compound  symmetry  system  method  remark  ΔE_f [eV]
MgZn3S2Se2  Pm  neutral Mg-on-Zn antisite (site 3 of 3), 32-atom cell, from the pure elements  LDA  doubtful: it includes the strain energy of another functional's geometry  -1.42
SrRh6GeAs3  P-6m2  neutral Ge(As) center, 33-atom simulation cell, with respect to the elemental phases  BEEF-vdW  doubtful: it includes the strain energy of another functional's geometry  -0.08
Pb4Sn2Se3Te3  P1  neutral V(Pb) center (site 4 of 4), 24-atom simulation cell, with respect to the elemental phases  r²SCAN  -  1.53
Ga3Al4P3Sb4  Cm  neutral Sb vacancy (site 1 of 4), 42-atom cell, from the pure elements  BLYP  doubtful: it includes the strain energy of another functional's geometry  1.85